Calculated properties

Compound & Space group & Case & Theory & Remark & Result \\
\hline
Mo2Cr3C2 & C2/m & +1.2% uniaxial strain along [100] & hybrid DFT (HSE06) & - & V/N 10 Å^3/atom \\
Zn$_7$CuO$_8$ & P4/mmm, tetragonal & +1% (110) biaxial strain & DFT (PBEsol) & - & DOS within ~0.4 eV of E$_F$ 0.135 states/eV per atom; DOS spin polarization near E$_F$ -11.93 %; maximum local spin moment 0.270 μB; strain-induced change in total energy 1.706 meV atom⁻¹; mean in-plane stress (negative in compression) 2.806 GPa \\
Y$_3$Pd$_2$Al$_7$ & R-3m, rhombohedral & - & PET-MAD-S 1.6 (machine-learned potential) & - & V/N 19 Å^3/atom \\
Pb$_4$Ge$_3$Sn & Cmm2, orthorhombic & +1% (100) biaxial strain & PET-OMat-S (machine-learned potential) & doubtful: it relaxed to a cell whose proportions differ from the given one's by over 8% & strain-induced change in total energy 1.171 meV atom⁻¹; mean in-plane stress (negative in compression) 0.540 GPa \\
Lu$_2$O$_2$Se & P-3m1, trigonal & - & hybrid DFT (HSE06) & - & V/N 16 Å^3/atom \\
Rb$_4$HfSe$_4$ & I-42m, tetragonal & +0.75% (001) biaxial strain & hybrid DFT (HSE06) & - & calculated bandgap energy 3.0 eV \\
InGaP$_2$ & P3m1, trigonal & - & DFT-LDA & - & E$_f$ -0.3 eV atom⁻¹ \\
SrFeCr$_2$O$_8$ & P-3m1, trigonal & - & PET-OMat-S (machine-learned potential) & - & G$_H$ 24.33 GPa; E$_{Hill}$ 64.17 GPa; elastic stiffness constant C$_{11}$ 105.7 GPa; elastic stiffness constant C$_{12}$ 50.85 GPa; elastic stiffness constant C$_{13}$ 37.38 GPa; elastic stiffness constant C$_{33}$ 78.35 GPa \\
Y$_6$ScInN$_8$ & P2/m, monoclinic & - & DFT (PBEsol) & - & optical transition energy (median) 3.849 eV \\
SiSe$_2$ & P-3m1, trigonal & +1.5% (0001) biaxial strain & r2SCAN+rVV10 & - & electron effective mass 0.32 m0 \\
Co2PtNi & Amm2 & - & DFT (PBEsol) & - & V/N 12 Å^3/atom \\
ScCo2C & P6222 & at 5 GPa & DFT (r2SCAN) & - & V/N 11 Å^3/atom \\
Ni$_8$AgSn$_3$ & P-6m2, hexagonal & - & DFT (PBEsol) & - & calculated bandgap energy 0.0 eV \\
RuNi$_4$Al$_5$ & P4/mmm, tetragonal & - & SevenNet-l3i5 (machine-learned potential) & - & G$_H$ 47.24 GPa; E$_{Hill}$ 129.2 GPa; elastic stiffness constant C$_{11}$ 201.0 GPa; elastic stiffness constant C$_{12}$ 145.9 GPa; elastic stiffness constant C$_{13}$ 139.3 GPa; elastic stiffness constant C$_{33}$ 210.3 GPa \\
Ti$_4$SnS$_{10}$ & C2/m, monoclinic & ε$_{biax}$ = +3.6% in the (001) plane, all other strains zero & r2SCAN+D3(BJ) & - & strain-induced change in total energy 15.71 meV atom⁻¹; mean in-plane stress (negative in compression) 3.417 GPa \\
LaGa & Pm-3m & - & hybrid DFT (HSE06) & - & calculated bandgap energy 0.0 eV \\